Calculated properties

We ran HSE06 + SOC on the interface of Zn0.625Mg0.375S0.125Te0.875 with Zn0.0625Mg0.9375S0.4375Te0.5625 on a (001) ZnTe substrate and found that its electron barrier from the first layer into the second is 0.066 eV, its hole barrier from the first layer into the second is 0.625 eV, its computed first layer's gap is 2.132 eV and its computed second layer's gap is 2.823 eV.

We ran r2SCAN on P substituting for Si at the Er3Si5(0001)/Si(111) interface (impurity sheet density 1.3×10¹⁴ cm⁻²) (remark: a lone dopant may differ; an idealized interface; this method failed its lab check) and found that its energy relative to the main interface site (in place of Si, in the interior of Si) is 0.80 eV, its energy relative to the main interface site (in place of Si, in the sixth atomic layer of Si) is 0.78 eV, its energy relative to the main interface site (in place of Si, in the third atomic layer of Si) is 0.72 eV, its energy relative to the main interface site (in place of Si, in the second atomic layer of Si) is 0.74 eV, its energy relative to the main interface site (in place of Si, in the first atomic layer of Si) is 0.31 eV and its energy relative to the main interface site (as an interstitial, in the interface) is 0.09 eV.

When the interface of β-AlIn0.5Ga0.5O3 with β-(Al0.25Ga0.75)2O3 on a (001) β-AlIn0.5Ga0.5O3 substrate is calculated with a dielectric-dependent hybrid + SOC, the electron barrier from the first layer into the second is 0.141 eV, the computed first layer's gap is 5.130 eV and the computed second layer's gap is 5.196 eV.

We ran r2SCAN+rVV10 on cubic CdTe(110) on a tetragonal HgCdTe2(100) [zincblende (110)] substrate, fit 2 and found that its work of separation is 0.74 J/m², its shortest distance across is 2.82 Å and its interface dipole is 0.11 eV.

We ran r2SCAN on a TaC/InAlP2(001) stack and found that its interface energy is 1.01 J/m².

When a ScNiGa2/AlN(000-1) stack is calculated with r2SCAN, the interface energy is 1.41 J/m².

We ran dielectric-dependent PBE0 on 1L-WSe2 with an a-Ta0.7La0.3O2.2 overlayer (remark: a learned potential made the glass; this method failed its lab check) and found that its computed insulator gap is 5.727 eV.

When monoclinic Co2Al9(001) on a tetragonal InGaSb2(001) [zincblende (100)] substrate is calculated with r2SCAN+rVV10, the shortest distance across is 2.35 Å and the interface dipole is 0.08 eV.

We ran r2SCAN+rVV10 on Fm-3m Pd(110) on Fm-3m Mg2Ge(111) (remark: this method failed a lab check: work of separation) and found that its work of separation is 3.21 J/m².

When the interface of Ba0.5Ca0.5HfO3 with BiScO3 on a (001) LaInO3 substrate is calculated with a dielectric-dependent hybrid + SOC, the hole barrier from the first layer into the second is -1.139 eV, the computed first layer's gap is 6.078 eV and the computed second layer's gap is 3.423 eV.

We ran r2SCAN with HSE06 band edges on Mo3Zn on amorphous HfO2 (remark: a learned potential made the glass; doubtful) and found that its hole barrier is 3.942 eV.

We ran r2SCAN+rVV10 with HSE06 band edges on a film of Au(111) on Ga2O3(010) (β-gallia type) and found that its electron barrier is 1.78 eV. When Au on Ga2O3 (β) is measured, the Schottky barrier for electrons is 1.71 eV (single crystal, (010) face, 300 K, inhomogeneous barrier, methods disagree, internal photoemission).

When cubic SrF2(111) on an orthorhombic Cs2P3(111) substrate is calculated with r2SCAN+rVV10, the work of separation is 0.25 J/m², the shortest distance across is 3.00 Å and the interface dipole is 0.39 eV.

We ran r2SCAN+rVV10 on a film of Cu3Au(111) on B-type pentoxide-structured Nb2O5(111) and found that its spacing is 1.85 Å.

We ran r2SCAN+rVV10 on a film of W(110) on bixbyite-structured Sc2O3(110) and found that its spacing is 1.78 Å.

When a ScSb/β-Ga2O3(100) stack is calculated with r2SCAN with HSE06 band edges (remark: this method failed its lab check), the electron barrier is 0.03 eV and the hole barrier is 4.16 eV.